Simulation summary

## GaAl4N2As3 in I-4m2, No. 119
r²SCAN+D3(BJ) results
effective mass of electrons: 0.23 m_0

## K2LaYO4 in P2/m, No. 10
SevenNet-0+D3(BJ) (machine-learned potential) results
B0: 78 GPa